Calculated properties

Formula  System  Theory  Remark  Core-level shift of C 1s, referenced to C bonded to 3 H and N in isolated Hf(NEtMe)4, mean of 4 such atoms [eV]
α-cristobalite SiO2(101) with 4.9 single silanols per nm²  C atom (in C7H19HfN2O; bonded to 3 H and N; 3.9 Å above the adsorbate-free surface's top heavy atom) of the adsorbed product of the step O-Hf(NEtMe)3* + MeOH → O-Hf(NEtMe)2(OMe)* + HNEtMe (earlier: Hf(NEtMe)4 binds at O-H and loses NEtMe as HNEtMe), coverage 0.61 per nm²  HSE06 ΔSCF on r2SCAN+rVV10 geometries  not checked against measurements; the product may have lower forms  -0.22